First-principles data

Experiment gives YInO3 (hexagonal, P63cm) a static permittivity of 10 (298 K, impedance analysis). At the PBEsol level, orthorhombic YInO3 shows a static permittivity of 37.3.